When the (010) surface of MgAg2SiSSe3 [Cm] (8.1 Å film) is calculated with r²SCAN+SOC (remark: doubtful: it includes the strain energy of another functional's geometry), the specific surface energy is 0.46 J m⁻².